First-principles data

spinel zinc gallate by r2SCAN+U => magnetic moment per atom 0.00 μB/atom